{"compound": "TiSnSSe3", "space_group": "P3m1", "method": "PBE+D3(BJ)", "lattice parameter along the a axis [Å]": 3.652, "cell length c [Å]": 11.77, "volumetric mass density [g/cm^3]": 5.321, "average distance from each atom to its closest neighbor [Å]": 2.592}
{"compound": "BeFe5O8", "space_group": "F-43m", "method": "PBE+U", "lattice parameter along the a axis [Å]": 8.299}